{"compound": "Co(0001) surface with an adatom", "system": "reaction Co(acac)2* → Co(acac)2(g) at the added Co atom (originally bonded to 3 Co), simulation cell with a 1.31 nm² cross-section parallel to the surface", "method": "RPBE//r²SCAN+rVV10", "remark": "not checked against measurements; a state may be metastable; another spin state is close in energy; crowded by its periodic images", "energy cost of releasing the etch product from the surface into the gas phase [eV]": -1.31}